Computed values

Calculations on GaLi3S4Zn in Pc with DFT (r2SCAN) yield a calculated energy band gap of 3.55 eV.

Calculations on KLiO2 in Cmme with hybrid DFT (HSE06) yield a calculated energy band gap of 5.40 eV.